Formula & Symmetry & Functional & Magnetization M [μB per atom] \\
\hline
NaMnGaF6 & P-31c & r2SCAN meta-GGA & 0.6 \\